Simulation summary

## CaInAs [P4/nmm]
r²SCAN+rVV10 results
Ca-3d N(E_F) per eV per Ca atom: 0.091
In-5s N(E_F) per eV per In atom: 0.059
In-5p N(E_F) per eV per In atom: 0.22
As-4s N(E_F) per eV per As atom: 0.003
As-4p N(E_F) per eV per As atom: 0.45

## CLa2PdRu [No. 123]
DFT-r2SCAN results
number of electrons in occupied 5d states per La atom: 1.9
lanthanum 5d band centre (filled states only, Fermi level at zero): -2.19 eV
number of electrons in occupied 4f states per La atom: 0.2
lanthanum 4f band centre (filled states only, Fermi level at zero): -1.71 eV
number of electrons in occupied 4d states per Ru atom: 7.1
ruthenium 4d band centre (filled states only, Fermi level at zero): -2.13 eV

## C10H6Br4Cl2CuN2 [C2/c]
r²SCAN+rVV10 shifted to the HSE06 gap results
long-wavelength index of refraction: 1.84
ε_∞: 3.39
index of refraction n for 589 nm light: 1.89
static electronic birefringence: 0.184
birefringence (λ = 589 nm): 0.189
Abbe no.: 19

## PbBiO2At [I4mm]
r²SCAN shifted to the HSE06 gap + SOC results
n(E ⊥ c) at 589 nm: 3.10
index of refraction for c-polarized light (589 nm): 3.11

## AsBiRu [No. 14]
DFT-r2SCAN results
plasma frequency ω_p: 2.50 eV
root-mean-square Fermi velocity: 3.31 ×10⁵ m/s
ρλ: 28.2 ×10⁻¹⁶ Ω m²
minimum plasma frequency: 1.98 eV
maximum Drude plasma frequency: 2.82 eV
product of bulk resistivity and mean free path (ρ_0λ) along the optimal axis: 23.0 ×10⁻¹⁶ Ω m²

## BiUTiO6 [P-31c]
r²SCAN+U results
Bi-site V_zz: -4.22 ×10²¹ V/m²
(V_xx − V_yy)/V_zz at the Bi site: 0.00
magnitude of e²qQ/h at the Bi site: 43.1 MHz
highest ν_NQR(Bi): 7.18 MHz
Ti-site V_zz: 1.46 ×10²¹ V/m²
(V_xx − V_yy)/V_zz at the Ti site: 0.00

## antifluorite Rb2Te [No. 225]
GW (G0W0@r²SCAN) results
calculated band gap E_g: 3.7 eV
lab value: Rb2Te (phase not stated): band gap = 3.3 eV

## CCeMo2Si2 [No. 123]
DFT-r2SCAN results
largest local spin moment inside an integration sphere: 0.70 μ_B